{"compound": "TaTe3", "space_group": "Cmcm", "method": "r²SCAN+rVV10", "mean Bader charge (Ta) [e]": 1.34, "mean Bader charge (Te) [e]": -0.45}
{"compound": "Rb2 S2 Sn1 Te1", "space_group": "C2/m, No. 12", "method": "r²SCAN+rVV10", "mean Bader charge (Rb) [e]": 0.82, "mean Bader charge (Sn) [e]": 1.32, "mean Bader charge (Te) [e]": -0.82, "mean Bader charge (S) [e]": -1.07}
{"compound": "Cu2 Fe1 Rh1", "space_group": "I-4m2, No. 119", "method": "r2SCAN meta-GGA", "mean Bader charge (Fe) [e]": 0.61, "mean Bader charge (Rh) [e]": -0.59, "mean Bader charge (Cu) [e]": -0.01}
{"compound": "Cr2 Cs1 K2 O8 Yb1", "space_group": "Cm, No. 8", "method": "r²SCAN+U", "mean Bader charge (Cs) [e]": 0.88, "mean Bader charge (K) [e]": 0.86, "mean Bader charge (Yb) [e]": 2.08, "mean Bader charge (Cr) [e]": 2.09, "mean Bader charge (O) [e]": -1.11}
{"compound": "C9H13NO3S2", "space_group": "Pmn21, No. 31", "method": "r²SCAN+rVV10", "mean Bader charge (C) [e]": 0.07, "mean Bader charge (H) [e]": 0.10, "mean Bader charge (O) [e]": -1.39, "mean Bader charge (N) [e]": -1.05, "mean Bader charge (S) [e]": 1.66}
{"compound": "Ag5 Ba2 In3", "space_group": "Ibam, No. 72", "method": "r2SCAN meta-GGA", "mean Bader charge (Ba) [e]": 1.30, "mean Bader charge (Ag) [e]": -0.52, "mean Bader charge (In) [e]": 0.01}
{"compound": "W5NiIr6", "space_group": "Immm", "method": "r2SCAN meta-GGA", "mean Bader charge (W) [e]": 0.97, "mean Bader charge (Ni) [e]": 0.11, "mean Bader charge (Ir) [e]": -0.82}
{"compound": "Y5Au2Sn", "space_group": "I4/mcm", "method": "r2SCAN meta-GGA", "mean Bader charge (Y) [e]": 1.47, "mean Bader charge (Au) [e]": -2.33, "mean Bader charge (Sn) [e]": -2.43}